{"formula": "W", "sg": "Im-3m", "case": "Re on W's site at the 1/2⟨111⟩ edge dislocation, Burgers vector 1/2⟨111⟩, line along ⟨112⟩, glide plane (110), one defect per 7.7 Å of line", "xc": "PBEsol", "distance from Re to its nearest atom (in the bulk) [Å]": 2.73, "Löwdin charge of Re (in the bulk) [e]": 0.23}